Calculated properties

Compound & Space group & Functional & Average interlayer distance d [Å] \\
\hline
SnHfSe2Te2 & Pm, monoclinic & r²SCAN+D3(BJ) & 6.616 \\
ZrHfSe2Te2 & Cm, monoclinic & PBE+D3(BJ) & 6.348 \\
MnP2SnS6 & C2, monoclinic & rev-vdW-DF2 & 6.472 \\
TiHf2Se3Te3 & Cm, monoclinic & PBE+D3(BJ) & 6.304 \\
MoW2S3Se3 & Cm, monoclinic & PBE+D3(BJ) & 6.219 \\
MoReS4 & Cc & r²SCAN+D3(BJ) & 6.106 \\
ZrHf2S6 & C2/m, monoclinic & PBE+D3(BJ) & 5.742 \\
Sn2SSe3 & Pm & PBE+D3(BJ) & 5.954 \\
TaInS2Se2 & Pm, monoclinic & PBE+D3(BJ) & 5.820 \\
MoWSe3Te & C2/m, monoclinic & r²SCAN+D3(BJ) & 6.695 \\
Bi4S3Se3 & C2/m, monoclinic & PBE+D3(BJ) & 9.329 \\
TiSnSe4 & P2/m & PBE+D3(BJ) & 5.860 \\
Sb2GaP2As & Cm, monoclinic & PBE+D3(BJ) & 9.644 \\
MoWS4 & Pm, monoclinic & PBE+D3(BJ) & 6.010 \\
ZrSnF6 & P2/c, monoclinic & rev-vdW-DF2 & 5.182 \\
PtHfSSe3 & Cm, monoclinic & PBE+D3(BJ) & 5.863 \\
Hf2SSe2Te & Pm, monoclinic & PBE+D3(BJ) & 6.288 \\
La2C2IBr & Cm, monoclinic & PBE+D3(BJ) & 10.32 \\
Mo5Se7Te3 & Cm, monoclinic & PBE+D3(BJ) & 6.520 \\
alpha-molybdenum trichloride & - & rev-vdW-DF2 & 6.035 \\
W2SSe3 & C2/m, monoclinic & r²SCAN+D3(BJ) & 6.468 \\
NbW2S5Se & Cm & PBE+D3(BJ) & 5.965 \\
Sn3S2Se4 & Cm, monoclinic & PBE+D3(BJ) & 5.950 \\
PtSnSe4 & C2/m, monoclinic & rev-vdW-DF2 & 5.676 \\
SnGeSe4 & P2/m, monoclinic & r²SCAN+D3(BJ) & 6.163 \\
BiSb3Te6 & Pm, monoclinic & PBE+D3(BJ) & 9.943 \\
TiHf3SSe7 & Cm, monoclinic & PBE+D3(BJ) & 5.995 \\
Sn3SiS8 & C2/m, monoclinic & PBE+D3(BJ) & 5.786 \\
BiSbTe3 & C2/m, monoclinic & r²SCAN+D3(BJ) & 10.40 \\
Sn4S5Se3 & Pm & PBE+D3(BJ) & 5.911 \\
MoTaO4 & Pm, monoclinic & rev-vdW-DF2 & 4.913 \\
CdSn5O6 & Pm & PBE+D3(BJ) & 4.690 \\